Computed values

We ran r²SCAN+rVV10 on trimethylgallium adsorbed on TiN (100), bare (cell footprint 1.16 nm²) and found that its shortest adsorbate–surface Ga–N distance (Ga of the adsorbate, N of the surface) is 2.07 Å, its shortest adsorbate–surface C–Ti distance (C of the adsorbate, Ti of the surface) is 2.66 Å, its adsorption-induced elongation of the molecule's longest-stretched Ga-C bond is 3 % and its sum of the Bader net atomic charges over the adsorbed molecule is -0.15 e.